DFT results

Compound, Symmetry, Theory, V/N [A^3/atom]
Fe2CoBe, F-43m, r2SCAN, 10.4
Cr2Rh4Ga2Al5, R-3m, r2SCAN, 14.3
NaAgZn4Sc2O8, P63/mmc, r2SCAN, 12.3
AgUS3, R-3, r2SCAN, 23.8